Computed values

rhombohedral NiAl intermetallic (No. 166), (112̄0) face, 9.5 Å film by DFT (PBE) (remark: doubtful: it includes the strain energy of another functional's geometry) => surface energy per unit area 1.72 J m⁻²
BaPbRuSnO6 (I-4) by DFT (PBE) => density of electronic states g(E) within roughly 0.4 eV on either side of the Fermi level 0.364 states/eV per atom, spin polarisation in the vicinity of the Fermi level -74.69 %, largest local spin magnetic moment μ_spin 1.383 μB
Ti2NbVO8 (P1), neutral Nb-on-Ti antisite (site 2 of 2), 36-atom cell by DFT-LDA => average outward displacement of the defect's nearest neighbors 0.012 Å, largest displacement magnitude among host-lattice atoms 0.126 Å
tetragonal titanium tantalum nitride (TiTa₂N₃) (No. 139), (001) face, 13.0 Å film by DFT (PBEsol) => average nearest-neighbor distance 2.120 Å, z_max − z_min of the slab's atomic positions 11.13 Å, minimum atomic pair distance r_min 2.038 Å
CuAu-type NaBi, (110) face, 7.2 Å film by r2SCAN+rVV10 => electron work function 3.88 eV
orthorhombic ordered CuIn₀.₅Ga₀.₅O₂ (No. 51) by r2SCAN0 => computed largest gap near EF 2.895 eV, computed gap between the highest occupied and lowest unoccupied levels 2.895 eV
orthorhombic CoNiGeSi (No. 25), Cu dopant on a Ni site, 12.5% Cu by DFT (PBEsol) => lattice parameter along the a axis 3.163 Å, lattice parameter b 3.171 Å, lattice parameter c 4.752 Å, doped-site bond distance d_avg, averaged over the 6 nearest neighbours 2.446 Å, relative change in volume per atom 0.810 %
BiSb3STe5 (Cm), neutral Te vacancy (site 2 of 5), 30-atom cell, from the pure elements by PBE+D3 (remark: doubtful: it includes the strain energy of another functional's geometry) => formation enthalpy 1.44 eV
In2Al3GaSe4S2, sheet by DFT (PBEsol) (remark: doubtful) => ionization potential 5.94 eV
orthorhombic Pb₂SnSe₂Te (No. 44) by DFT (r2SCAN) => computed Eg 0.19 eV
orthorhombic scandium indium nitride (Sc₂InN₃) (No. 71) by DFT (PBEsol) => lattice parameter along the a axis 3.215 Å, lattice parameter b 4.531 Å, lattice parameter c 9.563 Å, crystal density 5.884 g/cm³, average nearest-neighbor distance 2.221 Å, minimum atomic pair distance r_min 2.199 Å
TiGeSi (Fdd2), (010) surface, 4.3 Å film by DFT (PBEsol) => electron work function 4.21 eV
Co (Fm-3m), (001) surface, 5.3 Å film by DFT (PBE) => electron work function 4.71 eV; vs measured: Co (fcc, Fm-3m): work function 5 eV
KNaGa3 (I4/mmm) by PET-MAD-S 1.6 (machine-learned potential) => heat of formation -0.20 eV atom⁻¹
GeBiSbTe₄, neutral Bi-on-Te antisite (next to 3 Bi) in a sheet, 28-atom cell, from the pure elements by PET-OMat-S (machine-learned potential) => formation enthalpy 0.62 eV
hexagonal vanadium niobium carbide (VNbC₂) (No. 187) by DFT (r2SCAN) (remark: doubtful) => mean atomic volume 10.5 Å^3/atom
Sc2InAlN4 (P3m1), (11-20) surface, 6.9 Å film by DFT (PBE) => surface energy per unit area 1.33 J m⁻²
monoclinic indium gallium aluminum arsenide (InGaAlAs₃) (No. 6) by DFT (r2SCAN) => mh* (harmonic average over directions) 0.152 m₀
Cu3Ag (P4/mmm), under -2% of biaxial strain in the (001) plane by r2SCAN+D3(BJ) => density of electronic states g(E) within roughly 0.4 eV on either side of the Fermi level 0.270 states/eV per atom
PtNiGeSi (P4mm), (110) surface, 9.4 Å film by DFT-LDA => density of electronic states g(E) within roughly 0.2 eV on either side of the Fermi level 0.251 states/eV per atom
CuPt-ordered Ga2AsSb (R3m) by MACE-MPA-0 (machine-learned potential) => mean atomic volume 26.8 Å^3/atom
monoclinic W₂MoS₅Se (No. 8), two-dimensional crystal, 1 layer by HSE06@PBE (remark: doubtful) => ionization potential 5.94 eV
tetragonal ZnCd₂F₂Br₄ (No. 139) by DFT-LDA => electron effective mass m* 0.25 m₀
TaSeS, two-dimensional crystal by DFT (r2SCAN) (remark: doubtful) => density of electronic states g(E) within roughly 0.4 eV on either side of the Fermi level 0.609 states/eV per atom
TaNbCo6 (P4/mmm) by DFT (PBE) => heat of formation -0.21 eV atom⁻¹
triclinic Cs₂NaLiSiO₄ (No. 1) by MACE-MPA-0 (machine-learned potential) => heat of formation -2.19 eV atom⁻¹
CoNi2PdSi8 (Pmm2) by SevenNet-0 (machine-learned potential) => heat of formation -0.38 eV atom⁻¹
monoclinic GeSi₂O₆ (No. 5) by rigid-ion Morse (force field) => mean atomic volume 13.7 Å^3/atom
In3GaSe3S (P3m1), neutral Se vacancy (site 1 of 3), 32-atom cell by PBE+D3(BJ) => computed largest gap near EF 0.470 eV, computed gap between the highest occupied and lowest unoccupied levels 0.470 eV
ThCd₃ intermetallic, (0001)-cut slab, about 10 Å thick, with Ag for the outermost Cd by r2SCAN+SOC (remark: doubtful) => density of electronic states g(E) within roughly 0.2 eV on either side of the Fermi level 0.790 states/eV per atom
Nb2WMo2 (C2/m), (110) surface, 8.5 Å film by revPBE => density of electronic states g(E) within roughly 0.2 eV on either side of the Fermi level 0.818 states/eV per atom
In4Al2B2SbAs7 (Amm2) by DFT (r2SCAN) => crystal density 5.199 g/cm³, average nearest-neighbor distance 2.348 Å, lattice parameter along the a axis 8.020 Å, lattice parameter b 8.022 Å, lattice parameter c 11.73 Å, average distance between each Sb atom and its closest neighbour 2.419 Å